First-principles data

compound  symmetry  system  theory  remark  result
MoTiBa2S6  P-3m1  -  MACE-MPA-0 (machine-learned potential)  without LO-TO splitting  highest optical phonon frequency at Γ 345 1/cm
AlGaP2  P-4m2  ε_biax = +1.2% in the (110) plane  rSCAN  -  volume 21 Å^3/atom
ZnMgO2  R3m  ε_biax = -0.8% in the (0001) plane  PET-MAD-S 1.6 (machine-learned potential)  -  volume 12 Å^3/atom
hafnium(IV) selenide  -  two-dimensional crystal  DFT-HSE06  -  theoretical bandgap 1.2 eV